Simulation summary

* regular Si-Si bond with 2 added Cl atoms near the nitrided SiO₂/Si(001) interface, d_int = 1.2 Å (in Si, from interface #1): HSE06 (remark: one site in one model; this method missed its lab check) A_iso(29Si) of the atom with the highest spin population, q = -1 -138.0 MHz